Computed values

Formula & Space group & Case & Method & Remark & Result \\
\hline
Lu-doped polar orthorhombic Hf₀.₅Zr₀.₅O₂ (Pca2₁) with Lu on 6.25% of cation sites and charge-compensating vacancies on 1.56% of O sites & - & (111) film at -2% biaxial strain, one quasi-random Hf15Zr15Lu2O63 cell, single domain, axis 1 the long one and 3 along the polarization as counted from fluorite & DFT-LDA & not checked against measurements & piezoelectric tensor element e33 -1.91 C/m2; piezoelectric tensor element e31 -0.54 C/m2; piezoelectric tensor element e32 -1.57 C/m2; piezoelectric tensor element e15 -0.02 C/m2; piezoelectric tensor element e24 0.80 C/m2 \\
ZrSi & Cmcm & Si self-interstitial & PBEsol + dilute-defect thermodynamics & not checked against measurements & E_f,eff (low T, stoichiometric composition) 4.43 eV \\